trigonal InAl₂ in P3̄m1 / PET-MAD-S 1.6 (machine-learned potential) / isotropic shear modulus μ (Hill approximation) 11.20 GPa / isotropic Young's modulus in the Voigt–Reuss–Hill (VRH) scheme 31.79 GPa / C11 84.81 GPa / C12 60.22 GPa / C13 52.60 GPa / C33 95.23 GPa
trigonal Nb₃MoAl₂C₂ in P3m1 / PET-OMat-S (machine-learned potential) / isotropic shear modulus μ (Hill approximation) 100.9 GPa / isotropic Young's modulus in the Voigt–Reuss–Hill (VRH) scheme 251.9 GPa / C11 286.7 GPa / C12 79.63 GPa / C13 124.2 GPa / C33 271.3 GPa
orthorhombic C₁₃H₉NSe in P2₁2₁2₁ / rVV10 / calculated direct gap E_g,dir 2.289 eV
AlO in P41212 / MACE-MPA-0+D3(BJ) (machine-learned potential) / C44 48.73 GPa / Poisson's ratio (Hill) 0.341
ZrTiZnGa in I-4m2, -3.6% biaxial strain in the (001) plane / DFT-r2SCAN / unit cell dimension a 4.028 angstrom / lattice parameter c 8.101 angstrom / mass density 6.927 g/cm³ / average distance from each atom to its closest neighbor 2.848 angstrom / d_min(Ga–first shell) 2.848 angstrom / d_max from Ga to its first coordination shell 2.856 angstrom
hexagonal K₂AgAuTe₂ in P6̄m2 / DFT-r2SCAN / C33 26.81 GPa / C44 11.60 GPa / Poisson's ratio (Hill) 0.271 / longitudinal sound speed in the polycrystalline material 2.992 km s⁻¹ / polycrystalline transverse sound velocity 1.677 km s⁻¹ / θ_D^el 175.8 K
tetragonal CaSnS₂ in P4/mmm / DFT-PBEsol / θ_D^el 334.8 K
tetragonal CaReSb₂ in P4/nmm, in the CaMnSb₂ lattice / HSEsol / calculated band gap 0.00 eV